Computed values

Calculations on Mn1 Rh2 [C2/m] with PBEsol (remark: not the ground state) yield a magnetic moment of 0.88 μB per atom.
Calculations on P1 Pd1 Sr1 [P-6m2] with r2SCAN (remark: without LO-TO splitting) yield a highest zone-center phonon of 298 cm⁻¹.
With N12-SX, we obtain for Ag1 Cl6 Na1 Pb1 Sn1 [R3] an electron effective mass of 1.00 electron masses.
Calculations on Ca2 O3 S3 Sc1 W1 [P1] with r2SCAN (remark: doubtful: a missing or small moment may come from starting with too little spin, or none) yield a density of states within about 0.2 eV of the Fermi level of 0.298 states/eV per atom.
Calculations on Cu1 In1 S4 Si1 [I-4] (under biaxial strain of +0.5% in the (001) plane) with PBEsol yield a static dielectric constant of 10.1.
Calculations on ordered Ba0.5Sr0.5F [R-3m] (under biaxial strain of -1.5% in the (0001) plane) with HSE12s yield a computed band gap of 0.00 eV.
Calculations on CsAlSe3 [Cc] (+1.6% biaxial strain in the (001) plane) with LAK yield a computed smallest direct gap of 2.467 eV.
Calculations on Pd3 Rh1 Zn4 [P4/mmm] with PET-OMat-S (machine-learned potential) yield a formation energy of -0.55 eV per atom.